Task: estimate the r²SCAN + T-matrix and Boltzmann transport result for the O vacancy in rhombohedral ZnInGaO4 (space group R3m) (ordered cell, site: O, coordination: 3 Ga + 1 Zn, charge: 0, defect conc.: 1E+20 cm-3, directional avg.) (remark: this method missed its lab check; the real, disordered material conducts heat much less well; a lower structure may have been missed; this charge state may not be the stable one).
Answer: lattice thermal conductivity at 300 K with a boundary scattering length of 20 nm 5.03 W/m-K, lattice thermal conductivity at 300 K with a boundary scattering length of 100 nm 8.63 W/m-K and lattice thermal conductivity at 300 K with a boundary scattering length of 1000 nm 14.6 W/m-K

Q: What does B2GP-PLYP-D3(BJ)//ωB97X-D3(BJ) give for the gas-phase dissociative ionization e⁻ + GaCl2(OMe) → GaCl(OMe)⁺ + Cl + 2 e⁻ (remark: not checked against measurements)?
A: The thermodynamic threshold energy at 0 K is 11.90 eV.

Q: What does r²SCAN give for C15 Al2Y (remark: not checked against measurements)?
A: The electron-phonon coupling strength λ is 0.351, the transport lambda from the Eliashberg transport spectral function, 2∫α²_trF(ω)/ω dω is 0.360 and the Allen-Dynes logarithmic average phonon frequency is 22.4 meV.

Q: What does B2GP-PLYP-D3(BJ)//ωB97X-D3(BJ) give for the reaction SnCl2(NH2)(g) + e⁻ → SnCl(NH2)⁺(g) + Cl(g) + 2e⁻ (remark: not checked against measurements)?
A: The thermodynamic threshold energy at 0 K is 10.84 eV.

Q: What does PBEsol give for interstitial P in BN (space group F-43m) (charge +1)?
A: The d_NN(P–B) is 1.89 Å and the bond-stretching force constant k between P and its nearest B neighbor is 12.6 eV/Å².

Q: What does harmonic transition-state theory on RPBE//rev-vdW-DF2 give for the reaction Ti(NH3)F4* → Ti(NH2)F4* + H* on N/Ti-terminated TiN(100)?
A: The log10 of the forward rate coefficient in s⁻¹ at 200 °C is -3.7, the log10 of the forward rate coefficient in s⁻¹ at 300 °C is -1.0, the log10 of the forward rate coefficient in s⁻¹ at 400 °C is 0.8 and the log10 of the backward rate constant in site⁻¹ s⁻¹ at 300 °C and unit coverages is 3.4.

Task: estimate the r²SCAN+rVV10 result for substoichiometric polar Pca2_1 Hf0.5Zr0.5O2 with uncompensated oxygen vacancies occupying 1.56% of the O sublattice (zero pressure, single Hf16Zr16O63 SQS realization, uniform (no nucleation or domain walls) switching via Pbcm with through-plane O displacement past the cations).
Answer: mean anion displacement relative to the cations 0.691 Å and path-averaged Z* per anion -2.03 e

Q: What does RPBE//rev-vdW-DF2 give for SiCl3OCH(CH2N(CH3)2)(CH3) adsorbed on Ni-terminated δ-Ni2Si(100) (axes b < a < c) (remark: the same calculation in rev-vdW-DF2 missed its lab check)?
A: The chemisorption or physisorption energy (negative if bound) is 0.02 eV and the formation energy (against CH4(g), NH3(g), H2O(g), SiH4(g), HCl(g) and H2(g)) is 3.02 eV.